First-principles data

decomposition of surface-bound Al(CH3)F2 to surface-bound Al(CH3)F and fluorine adatom on Rh(111) | RPBE//rev-vdW-DF2 (remark: the saddle has no imaginary mode on a rigid slab) | transition-state energy relative to the adsorbed reactant: 1.17 eV | transition-state energy referenced to the vapour-phase reactant: 0.80 eV
the reaction MoF* → Mo* + F* on Mo(321) | RPBE//rev-vdW-DF2 | transition-state energy relative to the adsorbed reactant: 0.44 eV
the reaction NO* → N* + O* on W(110) | r2SCAN+rVV10//rev-vdW-DF2 (remark: the same calculation in rev-vdW-DF2 missed its lab check; the saddle has no imaginary mode on a rigid slab; the saddle is mainly another motion than the bond's breaking) | transition-state energy relative to the adsorbed reactant: 0.00 eV
reaction Al(C2H5)(EtCp)* → Al(C2H5)* + (EtCp)* on Al/Ir-terminated IrAl(110) | optB88-vdW//rev-vdW-DF2 (remark: the same calculation in rev-vdW-DF2 missed its lab check) | transition-state energy relative to the adsorbed reactant: 0.35 eV